{"formula": "dissociative ionization of gaseous RuCl by electron impact to give Ru + Cl⁺ + 2 e⁻", "xc": "PBE0-D3(BJ)//ωB97X-D3(BJ)", "remark": "not checked against measurements; includes a large, rough spin-orbit shift; an atom's spin-orbit lowering may be too small", "thermochemical threshold energy at 0 K [eV]": 16.67}
{"formula": "the aqueous equilibrium [MoO2(OH)2(H2O)] + C2H4O2 ⇌ [MoO2(C2H3O2)(OH)(H2O)2]", "case": "ligand, in any protonation state: acetate", "xc": "LC-ωPBE-D3(BJ)/SMD//B3LYP-D4 with no outer waters", "remark": "not checked against measurements, and ωB97M-V/SMD's mean absolute error on binding constants is 8.1 log units", "log10 of the equilibrium constant at 25 °C": -2.0}
{"formula": "the aqueous reaction HF + Si(OH)3(CH(SiH3)2) → SiF(OH)3 + SiH3(CH2SiH3)", "case": "undissociated molecules at 1 mol/L in pure water, no explicit solvent", "xc": "DLPNO-CCSD(T)/CBS//B3LYP-D4 plus ωB97M-V/SMD solvation", "remark": "checked against only a few measurements; the continuum hydrates HF too weakly", "Gibbs energy of reaction at 25 °C [kJ/mol]": -127.6}
{"formula": "atomic H adsorbed on α-cristobalite SiO2(101) with 4.9 single silanols per nm²", "case": "coverage 0.61 per nm²", "xc": "r2SCAN+rVV10", "net Bader charge on the adsorbate [e]": 0.01, "vacuum level shift on adsorption [eV]": 0.00, "magnitude of the adsorbate's Hirshfeld spin moment [μB]": 0.89}
{"formula": "a-InGaZnO4 (cooling rate 3 K/ps)", "case": "O atom (bonded to 2 In and 2 Ga; to 1 In and 2 Ga without the defect; 3.13 Å from the defect) at an O vacancy holding one H (charge +1; as H on metal; the missing O was bonded to 2 In, 1 Ga and 1 Zn; nearest metals In at 2.1 Å, Zn at 2.2 Å, Ga at 2.2 Å, In at 2.8 Å and Ga at 3.3 Å)", "xc": "LAK on r2SCAN geometries", "remark": "such values missed their lab check; a learned potential made the glass; includes a lasting rearrangement of the glass", "quadrupole coupling C_Q of ¹⁷O [MHz]": 2.53}
{"formula": "polar orthorhombic (Pca21) HfO2 with Be on 9.38% of the cation sites and compensating vacancies on 4.69% of the O sites", "case": "stress-free, one quasi-random Hf29Be3O61 cell", "xc": "DFT-LDA", "remark": "not checked against measurements; the polar phase is strongly distorted; a more distorted form of the stress-free polar phase is lower", "lattice constant a [Å]": 5.145, "lattice constant b [Å]": 4.994, "lattice constant c [Å]": 4.976}
{"formula": "monoclinic zirconia", "case": "F_i-H_i complex, charge +1, spin 1/2, about C1 symmetry, nucleus: Zr with 7 O at 2.06 to 2.33 Å and 1 F at 2.25 Å, 2.23 Å from the atom with the most spin", "xc": "PBEsol on HSE06 geometries", "remark": "the isotropic part is numerically unsure by about 3 MHz; the isotropic part lacks core polarization", "isotropic ⁹¹Zr hyperfine coupling a [MHz]": 2.88}
{"formula": "one hydrogen atom incorporated on the aluminum sublattice in the outermost plane of the aluminum-terminated (110) face of Al3Ta", "case": "H sits at the side of the vacancy, whose formation is included", "xc": "r2SCAN+rVV10 on rescaled rev-vdW-DF2 geometries", "remark": "the same calculation in rev-vdW-DF2 missed its lab check on pure metals", "substitution energy (H taken from gaseous ½ H2, Al returned to solid Al) [eV]": 1.07, "segregation energy (from the like site 5.3 Å deep, negative if this site is favored) [eV]": -1.50}
{"formula": "gas-phase reaction P(OEt)3 + H2O → P(OH)(OEt)2 + EtOH", "xc": "ωB97M(2)//PBE0-D3(BJ)", "remark": "not checked against measurements; the barrier from the reactants' complex may be much higher", "activation enthalpy at 298 K (one step, from separated reactants) [kJ/mol]": 157.2}
{"formula": "amorphous Ga-Zn oxide (Ga:Zn = 1:2)", "case": "Zn atom (neighbours O at 1.94, 1.95, 1.98 and 2.17 Å; nearest metal Ga at 3.01 Å; 5.29 Å from the defect) at an O vacancy holding one H (charge 0; as H on metal; the missing O was bonded to 2 Ga and 1 Zn; nearest metals Zn at 1.9 Å, Ga at 2.0 Å, Ga at 2.0 Å, Zn at 2.5 Å and Ga at 3.3 Å)", "xc": "DFT (r2SCAN)", "remark": "a learned potential made the glass; it may ionize in a larger cell; this form is never the stable one in HSE06", "net s spin on the atom (in its PAW sphere) [electrons]": 0.007, "net p spin on the atom (in its PAW sphere) [electrons]": 0.003, "net d spin on the atom (in its PAW sphere) [electrons]": 0.003}
{"formula": "HfO2:La,Mo (12.5 and 6.25 cat%, respectively) in the monoclinic P21/c phase", "case": "stress-free, one quasi-random Hf26La4Mo2O64 cell", "xc": "r2SCAN+rVV10", "remark": "the monoclinic phase is strongly distorted", "monoclinic angle [degrees]": 96.4, "volume per cation site [Å³]": 36.19}
{"formula": "α-Al2O3 (0001) (hydroxylated, bridging OH: 15.3 nm⁻²)", "case": "C atom (in C8H8O2Ru; bonded to H, 2 C and Ru; C-C 1.41 to 1.45 Å, C-Ru 2.19 Å; one of 2 alike) of the adsorbed product of the step Ru(chd)(CO)3 → Ru(chd)(CO)2* + CO (chd = 1,3-cyclohexadiene), coverage 0.73 per nm²", "xc": "r2SCAN ΔSCF on r2SCAN+rVV10 geometries", "remark": "not checked against measurements; the product may have lower forms", "core-level C 1s binding-energy shift (relative to C bonded to H, 2 C and Ru in gaseous Ru(chd)(CO)3, 1.43, 1.51 and 2.22 Å from its heavy neighbours) [eV]": -0.84, "initial-state part of the C 1s shift (relative to C bonded to H, 2 C and Ru in gaseous Ru(chd)(CO)3, 1.43, 1.51 and 2.22 Å from its heavy neighbours) [eV]": -0.28, "final-state (screening) part of the C 1s shift (relative to C bonded to H, 2 C and Ru in gaseous Ru(chd)(CO)3, 1.43, 1.51 and 2.22 Å from its heavy neighbours) [eV]": -0.56}
{"formula": "amorphous Ga-Zn oxide (Ga:Zn = 1:1)", "case": "Zn atom (bonded to 4 O and 1 H; to 4 O without the defect; 1.76 Å from the defect) at interstitial H (charge -1; as H on metal; nearest metals Zn at 1.7 Å, Zn at 1.8 Å, Ga at 2.5 Å, Zn at 3.1 Å and Ga at 3.3 Å)", "xc": "LAK on r2SCAN geometries", "remark": "such values missed their lab check; a learned potential made the glass; usually not the lowest form at this charge", "quadrupole coupling C_Q of ⁶⁷Zn [MHz]": 14.8}
{"formula": "wurtzite aluminum nitride", "case": "K_Al center, charge -2, no free-carrier scattering, 1e20 defects/cm³, averaged over directions", "xc": "r2SCAN + T-matrix and Boltzmann transport", "remark": "this method missed its lab check on dopants that give free carriers; the defect's scattering is probably a little low", "lattice thermal conductivity at 200 K [W/(m K)]": 174, "lattice thermal conductivity at 400 K [W/(m K)]": 98.5, "lattice thermal conductivity at 600 K [W/(m K)]": 72.1}
{"formula": "clean rhodium (111) surface", "case": "reaction Et* + H* → C2H6 (ligand's removal by adsorbed hydrogen; following C2H6 → Et* + H*), 0.99 nm² cell", "xc": "rev-vdW-DF2//r2SCAN+rVV10", "remark": "not checked against measurements; its electronic state is in doubt; r2SCAN+rVV10's magnetism here may be an artefact", "activation barrier [eV]": 0.51, "reverse barrier (from the adsorbed products) [eV]": 0.58}
{"formula": "filled skutterudite SnCo4Sb12", "case": "r2SCAN structure", "xc": "r2SCAN + Boltzmann transport with a constant relaxation time", "remark": "this method missed its lab check on Hall coefficients for a constant mean free path", "ordinary weak-field Hall coefficient at 295 K (negative if electron-like) [×10⁻¹⁰ m³/C]": -3.50}
{"formula": "beta-gallium oxide", "sg": "C2/m", "case": "P_Ga center, charge +2, on the Ga site with 4 O at 1.84 to 1.87 Å", "xc": "DFT (r2SCAN)", "remark": "such values missed their lab check, which had only other elements", "initial-state Ga 2p binding-energy shift from the perfect crystal (mean over 2 atoms 3.0 Å from the defect's centre) [eV]": 1.03, "initial-state Ga 2p binding-energy shift from the perfect crystal (one atom 3.3 Å from the defect's centre, the lower in value of 2 sorts there) [eV]": 0.69, "initial-state Ga 2p binding-energy shift from the perfect crystal (one atom 3.3 Å from the defect's centre, the higher in value of 2 sorts there) [eV]": 0.86, "initial-state Ga 2p binding-energy shift from the perfect crystal (mean over 3 atoms 3.4 Å from the defect's centre) [eV]": 0.87, "initial-state Ga 2p binding-energy shift from the perfect crystal (one atom 3.6 Å from the defect's centre) [eV]": 0.79}
{"formula": "zinc-blende Ge0.5Si0.5", "sg": "F-43m", "case": "C_Si center, ordered model, neutral, 1e20 defects/cm³", "xc": "PBEsol (partly with r2SCAN force constants) + T-matrix and Boltzmann transport", "remark": "the same calculation in r2SCAN missed its lab check; the real, disordered material conducts heat much less well", "lattice thermal conductivity at 300 K (with only the defect's mass change) [W/(m K)]": 104, "lattice thermal conductivity at 300 K (with only the defect's force-constant change) [W/(m K)]": 79.3}
{"formula": "neutral Ar atom interacting with a neutral Ni atom in vacuum", "case": "lowest electronic state found, relative to the separate atoms", "xc": "scalar-relativistic LDA", "remark": "not checked against measurements", "interaction energy (1.8 Å apart) [eV]": -0.015, "interaction energy (2 Å apart) [eV]": -0.363, "interaction energy (2.2 Å apart) [eV]": -0.200, "interaction energy (2.4 Å apart) [eV]": -0.186, "interaction energy (2.6 Å apart) [eV]": -0.178, "interaction energy (2.8 Å apart) [eV]": -0.152}
{"formula": "cubic gallium arsenide", "case": "V_As-V_Ga complex, charge -2, atom: As with 3 Ga at 2.41 to 2.42 Å, 2.2 Å from the defect", "xc": "DFT (r2SCAN)", "Bader charge of As (ground state) [e]": -0.54, "change in the Bader charge of As (from the perfect crystal) [e]": 0.13}
{"formula": "reaction Ru(cymene)(chd)(g) + 32 N2O(g) → Ru(s) + 16 CO2(g) + 11 H2(g) + 32 N2(g)", "case": "chd: 1,3-cyclohexadiene, cymene: p-cymene", "xc": "RPBE//rev-vdW-DF2", "remark": "this method missed its lab check, putting depositions too far uphill", "electronic reaction energy [eV]": -74.21, "reaction free energy with each gas at 1 bar (200 °C) [eV]": -95.07, "reaction free energy with each gas at 1 bar (300 °C) [eV]": -98.70, "reaction free energy with each gas at 1 bar (400 °C) [eV]": -102.42}
{"formula": "gaseous phosphoryl chloride (POCl3)", "case": "O atom (bonded to P), isolated molecule", "xc": "r2SCAN ΔSCF on r2SCAN+rVV10 geometries", "core-level O 1s binding energy (from the vacuum level, calibrated to one measured line) [eV]": 537.92, "core-level O 1s binding-energy shift (relative to O bonded to 2 H in gaseous H2O) [eV]": -1.98, "initial-state part of the O 1s shift (relative to O bonded to 2 H in gaseous H2O) [eV]": 0.12, "final-state (screening) part of the O 1s shift (relative to O bonded to 2 H in gaseous H2O) [eV]": -2.10}
{"formula": "c-silicon", "case": "Zn_i center, in its lowest form at each charge", "xc": "DFT (r2SCAN)", "relaxation volume (charge +1, Fermi level at the valence band top) [Å³]": 10.2, "relaxation volume (charge +1, Fermi level at the conduction band bottom) [Å³]": 7.4, "slope of the formation energy with tensile biaxial strain in the (001) plane (charge +1, Fermi level at the valence band top) [meV/%]": -78, "slope of the formation energy with tensile strain under uniaxial stress along [110] (charge +1, Fermi level at the valence band top) [meV/%]": -37}
{"formula": "wurtzite ZnO", "sg": "P63mc", "case": "Y on Zn's site, charge +1, atom: O with 4 Zn at 2.00 to 2.06 Å and 1 Y at 2.97 Å, 3.0 Å from the defect", "xc": "r2SCAN ΔSCF", "remark": "such values missed their lab check", "core-level O 1s binding-energy shift (relative to the perfect crystal) [eV]": 0.57, "initial-state part of the O 1s shift (relative to the perfect crystal) [eV]": 0.68, "final-state (screening) part of the O 1s shift (relative to the perfect crystal) [eV]": -0.11}
{"formula": "NiSi2", "sg": "Fm-3m", "case": "free-standing 1.14 nm thick (110) film, 6 atomic layers, 300 K, current along [001]", "xc": "RPBE on rescaled r2SCAN geometries", "remark": "not checked against measurements", "ballistic conductance per width [G₀/nm]": 7.42, "ballistic conductance per cross-sectional area [×10¹⁵ S/m²]": 0.495, "ratio to the bulk's ballistic conductance per area": 0.870, "ratio to the bulk's conductivity (at the same constant relaxation time)": 0.743}
{"formula": "gas-phase reaction SePh2 → SePh + Ph", "xc": "ωB97M-V//PBE0-D3(BJ)", "remark": "not checked against measurements", "bond dissociation enthalpy at 298 K [kJ/mol]": 304.2, "Gibbs energy of reaction at 298 K and 1 bar [kJ/mol]": 251, "Gibbs energy of reaction at 500 K and 1 bar [kJ/mol]": 213, "Gibbs energy of reaction at 700 K and 1 bar [kJ/mol]": 175}
{"formula": "LaF3(0001) facet", "case": "ligand transfer F* + AlCl(CH3)2 → Cl* + AlF(CH3)2, which hands Cl to a top La atom (originally bonded to 9 F), 1.33 nm² cell", "xc": "transition-state theory on rev-vdW-DF2//r2SCAN+rVV10", "remark": "r2SCAN+rVV10 missed its lab check on barriers; a higher saddle may lie on the way; a lower path may exist; the products lie above the transition state; the saddle may be that of another motion", "log10 of the rate constant of crossing the barrier in s⁻¹ (from the adsorbed state, 150 °C)": 7.5, "log10 of the rate constant of crossing the barrier in s⁻¹ (from the adsorbed state, 250 °C)": 8.6, "log10 of the rate constant of crossing the barrier in s⁻¹ (from the adsorbed state, 350 °C)": 9.3}
{"formula": "formation of the SiH(NH2)⁺/H⁻ ion pair in electron collisions with free SiH2(NH2) molecules", "xc": "CCSD(T)//ωB97X-D3(BJ)", "remark": "not checked against measurements", "thermochemical threshold energy at 0 K [eV]": 9.92}
{"formula": "AlOF in amorphous form", "case": "reaction Al* + 3 F* + 3 Si(CH3)3(OCH3)(g) → Al vacancy + Al(OCH3)3(g) + 3 SiF(CH3)3(g) at a top Al atom (originally bonded to 4 F and 2 O), in a rebuilt form of the surface, 1.39 nm² cell", "xc": "r2SCAN+rVV10", "remark": "this method missed its lab check on which materials etch; one site of one small amorphous model", "overall reaction energy per atom removed [eV]": 5.51}
{"formula": "perovskite CaTiO3 with 1 Sn for Ti in 8 formula units", "case": "stress-free, space group P1, pseudocubic axes a ≤ b ≤ c, single domain at 0 K and fixed strain", "xc": "DFT-LDA", "remark": "the same calculation in r2SCAN+rVV10 missed its lab check; functionals disagree on how polar it is; r2SCAN+rVV10 overestimates undoped CaTiO3's permittivity", "mean static permittivity": 700, "static permittivity along a": 197, "static permittivity along b": 660, "static permittivity along c": 1240}
{"formula": "dangling bond of a carbon antisite (top-layer silicon site, bonded to three carbon atoms) near the polar-face 4H-SiC–SiO2 interface of model 4", "case": "0.9 Å into the 4H-SiC from interface 1, the Si face, (0001), of 4H-SiC against SiO2, total charge 0, reaction: C• + HCl → C-Cl + H", "xc": "LC-ωPBE", "remark": "one path at one site in one model; not checked against measurements", "forward barrier [eV]": 1.45, "reverse barrier [eV]": 0.39, "reaction energy (final less initial state) [eV]": 1.06}
{"formula": "MoOCl4 adsorbed on Mo(110) already carrying 5.3 O adatoms per square nanometre", "case": "1.12 nm² cell", "xc": "rev-vdW-DF2", "remark": "the layer rearranges into a higher form than its reference, and a lower one may exist; an adsorbed state may be short-lived; it may split as it lands", "shortest bond from adsorbate Mo to surface Mo [Å]": 2.60, "shortest bond from adsorbate Cl to surface Mo [Å]": 2.53, "shortest bond from adsorbate O to surface Mo [Å]": 2.11, "longest Mo-Cl bond length within the adsorbate [Å]": 2.70, "Mo-O bond length within the adsorbate [Å]": 2.12}